Computed values

free-standing single layer of 1T-HfSe2 with one adsorbed bismuth atom by hybrid DFT (HSE06) (remark: such sites, shapes and spins missed their lab check) → Bi atom height h relative to the outer atomic plane of the sheet at charge +1 2.60 Å, q_Bader(Bi), charge state +1 0.56 e, net spin magnetic moment (q = 0) 1 μ_B, shortest Bi–Se bond length, charge state 0 2.65 Å, Bi atom height h relative to the outer atomic plane of the sheet at charge 0 1.89 Å, q_Bader(Bi), charge state 0 0.32 e